crystal, case, method, bond length S-O [Å], bond length S-Ru (to the surface) [Å], height above the adsorbate-free surface's top heavy atom [Å]
adsorbate-free Ru(0001), "S atom (bonded to 2 O, and to Ru of the surface) of intact adsorbed SO2, θ = 0.99 nm⁻²", r2SCAN+rVV10, 1.57, 2.35, 2.2